Computed values

When FeAuB (Cmcm) is calculated with r2SCAN meta-GGA, the calculated band gap is 0.00 eV.

We ran HSE06 hybrid DFT on Na5Mg10In4GaTe20 (I-4) and found that its calculated band gap is 2.69 eV.

We ran r2SCAN meta-GGA on TaPd₁₀Cu₄ (C2/m) and found that its calculated band gap is 0.00 eV.

We ran HSE06 hybrid DFT on Zn₃ScN₃ (P6₃/mmc) and found that its calculated band gap is 1.90 eV.

We ran r2SCAN meta-GGA on Sc₂Zr₂Tl₂C₃ (R3̄m) and found that its calculated band gap is 0.00 eV.

When Sc₄Sn₃O₁₂ (P1̄) is calculated with HSE06 hybrid DFT, the calculated band gap is 4.78 eV.

When chalcopyrite-type CuPN₂ is calculated with DD-r2SCANH with spin-orbit coupling, the calculated band gap is 3.51 eV.

We ran HSE06 hybrid DFT on TlInCl₂ (P4mm) and found that its calculated band gap is 1.83 eV.

We ran HSE06 hybrid DFT on CuZn3InS5 (P1) and found that its calculated band gap is 2.18 eV.

We ran HSE06 hybrid DFT on CaAl₃BO₇ (P2₁/c) and found that its calculated band gap is 6.47 eV.

We ran HSE06 hybrid DFT on Li₇Ag₅Sc₄Sn₄O₂₀ (C2/m) and found that its calculated band gap is 3.34 eV.

When TaS₂ (P6̄2c) is calculated with r2SCAN+rVV10, the calculated band gap is 0.00 eV.

We ran r2SCAN meta-GGA on YZr2Mo4Ge2Si2 (Immm) and found that its calculated band gap is 0.00 eV.

When CsMnSe₂ (P6₂22) is calculated with HSE06 hybrid DFT, the calculated band gap is 0.60 eV.

We ran HSE06 hybrid DFT on Lu2W3O12 (R-3c) and found that its calculated band gap is 6.22 eV.

We ran PBE0 on Ca₂Sc₂O₅ (Cmcm) and found that its calculated band gap is 5.69 eV.